Simulation summary

C/Ir(211) adlayer system with atomic C (surface cell area 1.09 nm²) was studied in RPBE//rev-vdW-DF2, where its mean formation energy per adsorbate (0.9 per nm², against CH4(g) and H2(g)) equals 1.58 eV, its mean formation energy per adsorbate (3.7 per nm², against CH4(g) and H2(g)) equals 1.77 eV and its mean formation energy per adsorbate (5.5 per nm², against CH4(g) and H2(g)) equals 1.92 eV.

Within RPBE//rev-vdW-DF2, an adlayer of Cp on Al/Ni-terminated NiAl(110) (surface cell area 1.64 nm²) (remark: not checked against measurements) is found to have a mean formation energy per adsorbate (0.6 per nm², against CH4(g) and H2(g)) of 7.12 eV, a mean formation energy per adsorbate (1.2 per nm², against CH4(g) and H2(g)) of 7.20 eV, a mean formation energy per adsorbate (1.8 per nm², against CH4(g) and H2(g)) of 7.21 eV, a mean formation energy per adsorbate (2.4 per nm², against CH4(g) and H2(g)) of 7.23 eV, a mean formation energy per adsorbate (3.0 per nm², against CH4(g) and H2(g)) of 7.37 eV and a mean formation energy per adsorbate (4.3 per nm², against CH4(g) and H2(g)) of 7.57 eV.

an adlayer of RuCp on Ru(10-11) (1.59 nm² cell) was studied in rev-vdW-DF2 (remark: not checked against measurements; a forced packing, past saturation), where its mean formation energy per adsorbate (5.0 per nm², against Ru(s), CH4(g) and H2(g)) equals 5.41 eV.

the RuSi(110) surface in the CsCl structure, terminated by Ru and Si together, with adsorbed N atoms (surface cell area 0.97 nm²) was studied in optB88-vdW//rev-vdW-DF2 (remark: not checked against measurements; the surface itself rearranges; lies above a mixture of thinner and denser layers in rev-vdW-DF2), where its mean formation energy per adsorbate (10.3 per nm², against N2(g)) equals -0.03 eV and its mean formation energy per adsorbate (13.4 per nm², against N2(g)) equals 0.03 eV.